DFT results

[PBE force theorem, mean field] L12 Fe₃Ge, transition: Curie: mean-field T_C from force-theorem exchange parameters = 1320 K